compound  symmetry  system  functional  remark  result
substitutional fluorine impurity (F_O) in amorphous In-Ga-Zn-O of composition In:Ga:Zn = 4:1:1  -  in place of an O atom that had two Ga neighbors at 1.85 and 1.87 Å and one In neighbor at 2.13 Å  DD-PBE0  a learned potential made the glass; not checked against measurements; one site in one model  Fermi level, counted upwards from the conduction band minimum, at which the ion takes two electrons and parts into a neutral O vacancy and a distant ion (charge +1) 0.56 eV
NbSi2  P6222, #180  palladium diffusion via vacancies, on the Si sublattice, in a pair with one Si vacancy  PBEsol on r2SCAN geometries  the same calculation in r2SCAN missed its lab check  activation energy for diffusion with a frozen-in vacancy concentration 0.65 eV
aqueous cleavage of the Ge-Ge bond of GeH3-GeH3 (a cluster model of germanium) by acid hydrolysis with H3O⁺  -  1 M etchant, +3 explicit H2O, direct reaction, no adduct formed  PBE0-D3(BJ)/SMD//B3LYP-D4  this method missed its lab check; the change with temperature is unreliable; ωB97M-V's barriers for Ge and SiGe are far above those from measured etch rates  log10(k_Eyring/s⁻¹) per bond at 80 °C with 1 mol/L etchant -16.3; log10(k_Eyring/s⁻¹) per bond at 160 °C with 1 mol/L etchant -12.4
aqueous etch step in which HF and H3O⁺ together break the Si-O bond of the Ti-silicate cluster SiF3-OTi(OH)3  -  explicit solvation by 3 extra waters, 1 molar etchant in preassociated form, associative channel  ωB97M-V/SMD//B3LYP-D4  this method missed its lab check; includes the metal's uptake of water; the metal may hold too few waters; forms with a further bridge, which can be much lower, were left out  G_rel of the product complex (25 °C, reference: infinitely separated reactants) -34.1 kJ mol⁻¹
zinc blende Al0.75Sc0.25N with Ca on 4.17% of the cation sites and Hf on 4.17% of the cation sites  -  stress-free, one quasi-random Al32Sc12Hf2Ca2N48 cell  LDA  not checked against measurements  energy referenced to the wurtzite polymorph 122.5 meV per formula unit
baddeleyite-type HfO2  -  (N_O–In_Hf) defect complex, charge +3, spin 1/2, on the O site with 3 Hf at a mean 2.08 Å, about C1 symmetry, nucleus: O with 1 N at 1.34 Å, 2 Hf at 2.23 to 2.50 Å and 1 In at 2.25 Å, 1.34 Å from the atom with the most spin  PBEsol on HSE06 geometries  -  Fermi contact hyperfine coupling a_iso of ¹⁷O -9.66 MHz; anisotropic part b of the ¹⁷O hyperfine interaction (A∥ = a_iso + 2b) -31.5 MHz; ¹⁷O nuclear quadrupole coupling e²Qq/h -10.5 MHz; Voronoi atomic spin population ρ 0.180 electrons
Zr impurity at the hcp-Ru Σ13(31-40)[0001] STGB  -  area per solute atom of 0.83 nm²  RPBE  the same calculation in r2SCAN missed its lab check  segregation energy at the most stable site, relative to a substitutional site in bulk Ru (negative = favorable segregation) -1.70 eV
Ge  -  (Va_Ge–N_Ge) defect complex, at the experimental lattice constants, 0 charge state, spin-1/2, near-Cs symmetry  HSE06  probably depends on the cell's size; sensitive to the k-mesh  total spin-up minus spin-down population of the Ge atoms 1.00 electrons; total spin-up minus spin-down population of the N atoms 0.00 electrons
vacancy-compensated Er-doped HfO2 (monoclinic, P21/c) with 6.25% Er on cation sites and 1.56% vacancies on O sites  -  ε_xx = ε_yy = +2% referred to the polar phase's (001) plane, this phase's own lowest-energy orientation, one SQS realization, Hf30Er2O63  LDA  not checked against measurements  film energy relative to the polar orthorhombic phase (Pca2_1) film -72.6 meV per formula unit
underdense amorphous InGaZnO4 of density 5.53 g/cm³  -  O atom (neighbours Zn at 1.94 Å (which has 4 O), Zn at 2.13 Å (4 O), In at 2.14 Å (6 O), In at 2.22 Å (3 O); 2.91 Å from the defect) at an O vacancy with one H 2.6 Å away (charge -1; as H on metal; the missing O was bonded to 2 In and 1 Zn; the metals nearest to the vacant site are In at 1.5 Å, In at 1.9 Å, Zn at 3.3 Å, Zn at 3.4 Å and Zn at 3.5 Å)  LAK on r2SCAN geometries  such values missed their lab check; a learned potential made the glass; the structure isn't a minimum in HSE06; metals trap two of the electrons, and in HSE06 such forms are almost never as stable as charge +1  C_Q(¹⁷O) 1.73 MHz; η_Q 0.60
a Ga vacancy near the interface of SiO2 on the polar faces of GaN  -  0.6 Å into the GaN from interface 1, the Ga face, (0001), of GaN against SiO2, at a site bonded to 3 N + 1 O  TASK  one site in one model; includes a wider rearrangement of the stack; not converged with the cell's size; the same calculation in HSE06 missed its lab check  +3/+1 CTL relative to the GaN VBM 0.36 eV
Si2N2O glass  -  reaction Si-N + HCl → Si-Cl + H-N of one molecule with one Si-N bond, single representative site, d(Si–N) = 1.76 Å, attacked Si coordination: 1 O + 3 N, leaving N coordination: 3 Si, ∠Si–N–Si = 134° and 139° to the breaking bond  r2SCAN+rVV10  this method missed its lab check on reaction energies; a learned potential made the glass  Δ_rG at 25 °C and gas partial pressures of 1 bar each 1.98 eV; Δ_rG at 400 °C and gas partial pressures of 1 bar each 2.60 eV; Δ_rG at 900 °C and gas partial pressures of 1 bar each 3.39 eV
Ir interstitial in a-MgAl2O4  -  E_F = E_g/2 above the VBM  DD-PBE0 on r2SCAN geometries  not checked against measurements; a learned potential made the glass  equilibrium charge state 1 e
HfS2  P-3m1, #164  1T, tensile strain along [10-10] with all other stresses allowed to relax  r2SCAN+rVV10  -  d(Hf–S) of the most stretched bond at tensile strain ε = 12.5% 2.688 Å
OH/H2O-terminated GaN(0001) (3:1, one ligand on every top Ga) after HF adsorption at 3.8 nm⁻²  -  removal of one surface atom as NH3(g), 1.05 nm² surface cell  HSE06//r2SCAN+rVV10  not checked against measurements; a rebuilt layer, which a real surface needn't reach; an upper bound; the polar slab has an unscreened field; the starting surface has a lower form  lowest removal energy found among the sites, with any ligands supplied by the surface 1.38 eV
bixbyite In2O3  -  (O_i–Hf_In) defect complex, charge -1, C1 symmetry, local vibrational mode: the 3rd highest of 5, mostly of atoms other than the defect's O  PBEsol at r2SCAN's lattice  its lab check passed, but had no case like this; may lie within the host's longitudinal optical band  harmonic frequency calculated in the 80-atom host supercell with one k-point 662 cm⁻¹
amorphous indium gallium oxide with an atomic In:Ga ratio of 1:5  -  Ga atom (bonded to 5 O; 3.92 Å from the defect) at an O vacancy (charge 0; the missing O was bonded to 1 In and 2 Ga; nearest metals Ga at 1.4 Å, In at 1.7 Å, Ga at 2.6 Å, Ga at 3.5 Å and Ga at 3.5 Å)  r²SCAN  not checked against measurements; a learned potential made the glass; includes a lasting rearrangement of the glass; with the core hole its sign may differ  initial-state ΔBE(Ga 1s) vs. the Ga mean in the defect-free film 0.01 eV; change in the atom's initial-state Ga 1s binding energy on introducing the defect -0.01 eV
non-crystalline In–Ga–Zn oxide with [In]:[Ga]:[Zn] = 2:3:1  -  Zn atom (bonded to 4 O; 2.24 Å from the defect) at an O vacancy holding one H (charge +1; as H on metal; the missing O was bonded to 1 In, 2 Ga and 1 Zn; nearest metals Ga at 1.8 Å, Zn at 2.2 Å, In at 2.4 Å, Ga at 3.1 Å and Zn at 3.5 Å)  r²SCAN  such values missed their lab check; a learned potential made the glass; includes a lasting rearrangement of the glass  ⁶⁷Zn quadrupolar coupling constant C_Q 20.1 MHz; η_Q 0.81
beta-Ga2O3  -  (Mg_Ga–Fe_Ga) defect complex, charge +1, spin 3/2, on the Ga site with 6 O at a mean 2.00 Å and the Ga site with 6 O at a mean 2.00 Å, about C1 symmetry, nucleus: O with 1 Fe at 1.75 Å, 1 Ga at 1.92 Å and 1 Mg at 2.17 Å, 1.75 Å from the atom with the most spin  r2SCAN on HSE06 geometries  the ground state is unsure  ¹⁷O nuclear quadrupole coupling e²Qq/h -6.07 MHz; Voronoi atomic spin population ρ 0.223 electrons
LiNbO3  R3c  (10-10) surface, LiNbO3-type structure, 13.3 Å slab, relaxed in the 1×1 cell, cut between atomic planes 1.13 Å apart, with O outermost on both sides  r²SCAN  a lower magnetic state may have been missed; a lower structure may be missing; may depend on the slab's thickness; may be a surface state  ionization potential, lower of its 2 distinct values 7.53 eV; highest of the 2 distinct vacuum-referenced ionization energies 8.15 eV
GaAs  -  (Se_As–Mg_Ga) defect complex, charge-state-specific ground-state geometry  HSE06  -  relaxation volume in charge state 0 8.6 Å³; formation energy sensitivity to equibiaxial tensile strain in the (001) plane for the defect with charge 0, ∂E_form/∂ε -45 meV/%; dE_f/dε for uniaxial stress ∥ [110] (ε > 0 in tension, q = 0, min. over orientations) -25 meV/%; strain sensitivity of the defect formation energy under [110] uniaxial tensile stress, signed maximum over orientations (q = 0) -19 meV/%
non-crystalline In–Ga–Zn oxide with [In]:[Ga]:[Zn] = 1:3:2  -  Ga atom (neighbours O at 1.85, 1.87 and 1.87 Å; H at 1.61 Å; nearest metal Zn at 2.87 Å; 1.61 Å from the defect) at an O vacancy holding one H (charge +1; as H on metal; the missing O was bonded to 2 Ga and 2 Zn; nearest metals Zn at 1.7 Å, Ga at 1.9 Å, Ga at 2.3 Å, Zn at 2.4 Å and Ga at 3.4 Å)  HSE06 on r2SCAN geometries  such values missed their lab check; a learned potential made the glass  ⁷¹Ga quadrupolar coupling constant C_Q 14.1 MHz; η_Q 0.41
(11-20) surface of AlN, otherwise clean  -  reaction NH3(g) + C2H5* → NH2* + C2H6(g) (exchange with a surface group; the molecule's H atom bonds to the surface group's C atom, and the rest of the molecule stays on the surface) at a surface Al atom, a neighbouring N is H-terminated, 1.07 nm² supercell  r2SCAN+rVV10  -  TS bond length of the new H-C bond 1.44 Å; TS bond length of the scissile N-H bond 1.38 Å; TS bond length of the scissile Al-C bond 2.13 Å; saddle-point imaginary-mode frequency (lower bound) 1297 cm⁻¹
Ir(111) with no preadsorbed species  -  band of the C-H stretch of CH3 bonded to N (the lower in wavenumber of 2 such; 2 modes per cell) at the reacting site before the step SiMe3* → SiMe2* + Me* (earlier: SiMe3(NMe2) dissociates at its bond to NMe2), cell area 1.0 nm²  rev-vdW-DF2  such values missed their lab check in r2SCAN+rVV10  harmonic vibrational frequency (intensity-weighted average) 2767 cm⁻¹
combined attack of H3PO4(aq) and H3O⁺(aq) that cleaves the Si–N bond in silicon nitride modeled as the cluster Si(NHSiH3)(OH)2-NHSiH3  -  explicit solvation by 3 extra waters, 1 molar etchant in preassociated form, associative channel  ωB97M-V/SMD//B3LYP-D4  this method missed its lab check; ωB97M-V's Si-N barriers are far below those from measured etch rates  Gibbs free energy of activation ΔG‡ at 25 °C for the greatest climb from the reactants or any previously reached minimum (whether or not on the path) 26.5 kJ mol⁻¹; log10 of the pseudo-first-order Eyring rate constant per bond in s⁻¹ at 25 °C and 1 mol/L preassociated etchant 8.2
gas-phase dissociative ionization e⁻ + PH2(NMe2) → PH2 + NMe2⁺ (rearranged) + 2 e⁻  -  -  r2SCAN-D4//ωB97X-D3(BJ)  not checked against measurements  thermodynamic threshold (T = 0 K) 8.46 eV
bare Si0.5Ge0.5(100), with buckled dimers (p(2×2))  -  Cl atom (in BCl2; bonded to B; one of 2 alike) of reacted BCl3 (split into BCl2 (on Ge) and Cl (on Si)), coverage 0.82 per nm²  HSE06 ΔSCF on r2SCAN+rVV10 geometries  not checked against measurements; one random arrangement of the alloy; other products may be lower  ΔBE(Cl 2p3/2) vs. Cl bonded to B in BCl3(g) -1.88 eV
SiC  F-43m, #216  substitutional O on the C site at the (111) intrinsic stacking fault, q = 0, with respect to the same defect in the bulk  r2SCAN (VASP)  not checked against measurements; the charge may not stay on the guest; a lower structure may be missing  relative energy of the site in a hexagonally stacked layer 0.3 Å from the fault centre towards the anion-terminated face 0.558 eV; E_site at d = 2.2 Å from the fault center (cation-face side, hexagonal layer) 0.461 eV; segregation energy E_seg (negative if favorable) in locally cubic stacking, 2.8 Å from the fault center on the anion-face side 0.353 eV; site energy at 4.7 Å from the fault center toward the cation face (cubic stacking) 0.182 eV; site energy at 12.3 Å from the fault center toward the cation face (cubic stacking) 0.020 eV
Ru2Si  Pnma  free-standing 0.61 nm diameter [010] nanowire, 9 atoms per repeat, as Ru6Si3  PBEsol on rescaled r2SCAN geometries  this method missed its lab check on elements' work functions  electron work function 4.36 eV
SiH2Cl2 adsorbed on fluorinated monoclinic ZrO2(001) with 7.5 bridging F per nm²  -  associative (non-dissociative) adsorption at 0.93 nm⁻²  ωB97M-V//r2SCAN+rVV10  not checked against measurements; at best metastable, as a reacted form is lower in r2SCAN+rVV10  ΔE_ads (negative means binding) -0.73 eV
θ-Al2O3  C2/m  Hf on Al's site next to N on O's site, in its lowest form at each charge  HSE06  not checked against measurements  hydrostatic strain-induced shift in formation energy for charge state q = 0 at ΔV/V = -1.5% 252 meV; hydrostatic strain-induced shift in formation energy for charge state q = 0 at ΔV/V = +1.5% -246 meV; strain-induced shift in formation energy under -2% in-plane biaxial strain on (001), charge state q = 0 563 meV; strain-induced shift in formation energy under +2% in-plane biaxial strain on (001), charge state q = 0 -538 meV; ΔE^f (q = 0, σ ∥ [100], ε = -1%) 81 meV; ΔE^f (q = 0, σ ∥ [100], ε = +1%) -81 meV
second transition state in the aqueous cleavage of the Si-O bond of Si(C6H5)(OH)2-OSiH3 (a cluster model of a low-k film or a silane's monolayer) by HF2⁻  -  3 further explicit waters, etchant at 1 mol/L, associative path; at this point: H transfer  B3LYP-D4/C-PCM  -  Si-O bond distance (bond to the leaving group) 1.871 Å; magnitude of the unstable-mode frequency 87 cm⁻¹